Simulation summary

Within r²SCAN, Ag2AlBS4 in P2221 is found to have a density of 4.25 g/cm³, an energy above the convex hull of competing phases of 41 meV per atom and an E_coh per atom of 4.02 eV per atom.
GdTiN2 in R-3m was studied in GGA-PBE, where its modulus of elasticity in shear equals 135.9 GPa and its Young's modulus (Y) equals 332 GPa.
As measured, KFeF3 (perovskite, Pm-3m) has an ordered moment of 4.4 μB (for Fe, neutron diffraction). potassium iron(II) fluoride in R-3m was studied in r²SCAN, where its highest magnetic moment on any atom equals 3.41 μ_B, its magnetization equals 0.00 T and its energy gain of the FM state over the most stable alternative spin configuration equals -71 meV per magnetic atom.
LiMgPS4 in I-4 was studied in r2SCAN+rVV10, where its cell volume per atom equals 22.4 A^3/atom.
Within r²SCAN, Li3Cu3V2O8 in P1 is found to have a density of 4.18 g/cm³, an energy above the convex hull of competing phases of 25 meV per atom and an E_coh per atom of 4.98 eV per atom.
SrSnSe2 in P21/m was studied in HSE06, where its computed band-gap energy equals 0.51 eV.
Na2CrF4 in P21/c was studied in r2SCAN+rVV10, where its highest magnetic moment on any atom equals 3.06 μ_B, its magnetization equals 0.54 T and its energy gain of the FM state over the most stable alternative spin configuration equals 0.0 meV per magnetic atom.
Within BEEF-vdW against the same mixture, TiVC2 in R-3m (compare: mixture) is found to have a formation energy from competing phases (BEEF-vdW) of 28 meV per atom.